Calculated properties

reaction TiCpCl3(g) + 7/4 Si2H6(g) → TiSi2(s) + 3/2 SiCl2(g) + 5/2 C2H2(g) + 21/4 H2(g) | optB88-vdW//rev-vdW-DF2 (remark: this method missed its lab check, putting depositions too far uphill) | reaction energy (electronic): 7.88 eV | ΔG_rxn (200 °C, each gas at 1 bar): 3.34 eV | ΔG_rxn (300 °C, each gas at 1 bar): 2.50 eV | ΔG_rxn (400 °C, each gas at 1 bar): 1.65 eV
amorphous mixed oxide of indium, gallium and zinc in the atomic proportions 1:4:1, In atom (bonded to 6 O; 2.84 Å from the defect) at interstitial H (charge +1; as a hydroxyl; nearest metals Zn at 2.4 Å, Ga at 2.5 Å, Ga at 2.5 Å, In at 2.7 Å and In at 2.8 Å) | DFT-r2SCAN (remark: not checked against measurements; a learned potential made the glass; without the cell's charged background, about 0.2 eV higher per unit of positive charge; with the core hole its sign may differ) | initial-state ΔBE(In 1s) vs. the In mean in the defect-free film: 0.05 eV | In 1s binding energy shift in the initial-state approximation, relative to the same atom without the defect: 0.35 eV
cubic ordered Ga0.25Al0.75P (P-43m), Ta interstitial (Ta_i), ordered alloy, at the chemical-potential limit that minimizes the defect formation energy, μ_Ta = -1 eV referenced to the element | r²SCAN with HSE06 band edges (remark: a lower state may be missing; an unsure finite-size correction; not checked against measurements) | defect formation energy at the valence band maximum (q = +5): 2.67 eV | defect formation energy at the valence band maximum (q = +3): 2.20 eV
hydroxylated Al2O3(0001) of the α phase, with 15.3 bridging OH groups per nm², reaction O-H* + Si(NMe2)4 → O-Si(NMe2)3* + HNMe2 (first ligand exchange), A_cell = 1.37 nm² | rev-vdW-DF2//r²SCAN+rVV10 (remark: not checked against measurements) | E(pre-reaction complex) − E(surface) − E(gas-phase reactant): -0.78 eV | ΔE_rxn (separated reactants → separated products): -0.41 eV | reaction energy from separated reactants to separated products at the most favorable site found: -0.49 eV | reaction energy from isolated reactants to adsorbed products (before desorption): -0.86 eV | ΔE for desorption of the volatile product: 0.46 eV
O interstitial near the amorphous SiO2/amorphous InGaZnO4 interface, depth 5.7 Å in a-InGaZnO4 from interface 1, coordination: 1 In + 1 O + 1 Zn (q = +2), 2 Ga + 1 In + 1 Zn (q = -2) | DFT-HSE06 (remark: one site in one model; a metastable level; the defect moves or rebonds away from this site; its depth differs with its charge; this method missed its lab check) | defect level (+1/0) above E_V of a-InGaZnO4: 1.12 eV | E_CBM(a-InGaZnO4) − ε(+1/0): 1.50 eV | defect level (+1/0) above E_V of a-SiO2: 2.30 eV | E_CBM(a-SiO2) − ε(+1/0): 5.17 eV
zinc-blende GaSb (F-43m), Si on Sb's site next to interstitial H, charge 0, C3v symmetry, local vibrational mode: the highest of 4, mainly a stretch of Si-H | RPBE at r²SCAN's lattice (remark: rough, as the stretch pulls hard on its neighbours) | harmonic mode frequency ω (64-site supercell, Brillouin zone sampled at one point): 1895 cm-1
bare Rh(111), reaction NMe2* → NMe* + CH3* (ligand's decomposition on a metal; following HNMe2 → NMe2* + H), 0.99 nm² cell | transition-state theory on r²SCAN+rVV10 (remark: not checked against measurements; r2SCAN+rVV10's magnetism here may be an artefact) | log10 of the rate constant in s⁻¹ at 100 °C: -7.7 | log10 of the rate constant in s⁻¹ at 200 °C: -3.2 | log10 of the rate constant in s⁻¹ at 300 °C: -0.3 | log10 of the rate constant in s⁻¹ at 400 °C: 1.7
initially bare GaN(10-10), after replacing 2 N by 3 O at 1.0 places per nm², 0.99 nm² slab cell | r²SCAN+rVV10 | mean Bader charge of added O bonded to 3 Ga: -1.33 e | mean O-Ga bond distance for added O coordinated to 3 Ga: 1.898 angstrom
Ag (Fm-3m), Bi on Ag's site at the 1/2⟨110⟩ edge dislocation, Burgers vector 1/2⟨110⟩, line along ⟨112⟩, glide plane (111), one defect per 9.9 Å of line | DFT-PBEsol | shortest interatomic distance to Bi at the core: 2.89 angstrom | Löwdin Q(Bi), core site: -0.68 e | lowest-energy site to core center distance: 4.8 angstrom | excess Voronoi volume of the lowest-energy site, evaluated in the undecorated dislocation core: 5.6 %
cubic aluminium antimonide (AlSb) (F-43m), Al primary knock-on atom (PKA), PKA bonded to 4 Sb, 144-atom supercell, T = 0 K, recoil about 3° off [111] and 3° from the direction to a bonded neighbor, impact parameter 0.1 Å with the Sb atom 2.7 Å ahead, single trajectory at a PKA energy of 13.1 eV | r²SCAN molecular dynamics | potential energy increase ΔU with respect to the ideal lattice after 3.5 fs: 0.64 eV | potential energy increase ΔU with respect to the ideal lattice after 4.69 fs: 1.28 eV | potential energy increase ΔU with respect to the ideal lattice after 7.2 fs: 3.57 eV | potential energy increase ΔU with respect to the ideal lattice after 11.94 fs: 10.10 eV | potential energy increase ΔU with respect to the ideal lattice after 15.8 fs: 10.28 eV | potential energy increase ΔU with respect to the ideal lattice after 24.23 fs: 1.27 eV
adsorbate-free wurtzite-type ZnO(10-10), N atom (in C6H18N3Zr; bonded to 2 C and Zr) of the adsorbed product of the step Zr(NMe2)4 → Zr(NMe2)3* + NMe2*, coverage = 0.75/nm2 | r²SCAN+rVV10 (remark: the product may have lower forms) | min. N-C bond distance: 1.44 angstrom | longest N–C bond length: 1.45 angstrom | internuclear distance of the nitrogen-zirconium bond: 2.07 angstrom | height h above the top non-H atom of the adsorbate-free slab: 3.5 angstrom
single titanium adatom at the B-type step edge, with its triangular microfacet, on gold (111) | transition-state theory on PBEsol with r²SCAN+rVV10's prefactor (remark: the same calculation in r2SCAN+rVV10 missed its lab check on barriers; the adatom is metastable, as it's lower once it enters or rearranges the surface) | jump rate per path over the step edge to the lower terrace at 25 °C: 15000 s⁻¹ | jump rate per path over the step edge to the lower terrace at 100 °C: 660000 s⁻¹ | jump rate per path over the step edge to the lower terrace at 250 °C: 5.1e+07 s⁻¹ | jump rate per path over the step edge to the lower terrace at 400 °C: 5.6e+08 s⁻¹
cleavage of CH3CH(CH3)OH* into CH3CH(CH3)O* and H* on the (111) face of iridium predosed with 2.5 Me-amd per square nanometre, 1.61 nm² cell, Me-amd: N,N'-dimethylacetamidinate | harmonic transition-state theory on r²SCAN+rVV10//rev-vdW-DF2 (remark: the same calculation in rev-vdW-DF2 missed its lab check on clean surfaces' barriers; may be too fast, as any rise to the separated fragments isn't counted) | decadic logarithm of the forward rate coefficient in s⁻¹ at 200 °C: 6.7 | decadic logarithm of the forward rate coefficient in s⁻¹ at 300 °C: 7.6 | decadic logarithm of the forward rate coefficient in s⁻¹ at 400 °C: 8.2
amorphous Ga-Zn mixed oxide with a molar Ga-to-Zn ratio of 1:5, O atom (bonded to 4 Zn; 3.52 Å from the defect) at interstitial H (charge -1; as H on metal; nearest metals Zn at 1.6 Å, Zn at 1.8 Å, Zn at 3.0 Å, Zn at 3.0 Å and Zn at 3.2 Å) | HSE06 on r²SCAN geometries (remark: such values missed their lab check; a learned potential made the glass; usually not the lowest form at this charge) | ¹⁷O quadrupolar coupling constant C_Q: 3.12 MHz
tetragonal niobium monoarsenide (NbAs) (I41md), self-supporting film (orientation (001), thickness 2.95 nm), asymmetric slab of 20 atomic layers, ordered H adlayer (8.3 atoms/nm²) on the Nb-terminated top surface, 300 K, transport along the higher-conductivity in-plane <100> direction | RPBE on rescaled r²SCAN geometries (remark: not checked against measurements; functionals differ widely on its moments) | ballistic conductance per unit width G/W: 9.04 G₀/nm | conductance per unit cross-section in the ballistic limit: 0.236 ×10¹⁵ S/m² | ballistic conductance per unit area relative to bulk: 4.41 | bulk-normalized conductivity (CRTA, same τ as bulk): 3.47 | fraction of the adsorbate-free film's ballistic conductance along the same lattice direction: 1.25
InGaZnO4 (R3m) with Ta on 25% of the Zn sites (3.1×10²¹ cm⁻³), crystal with Ga and Zn in separate layers, periodic array of neutral dopants, at the undoped r2SCAN lattice, lowest competing form, site symmetry m | DFT-r2SCAN (remark: not checked against measurements) | energy relative to the preferred form with site symmetry m: 0.03 eV | avg. NN bond length at the Ta atom: 2.035 angstrom | d_min(Ta–NN): 1.957 angstrom | maximum nearest-neighbour distance of Ta: 2.225 angstrom | Ta off-centering distance: 0.13 angstrom | net magnetic moment per dopant: 1.5 Bohr magnetons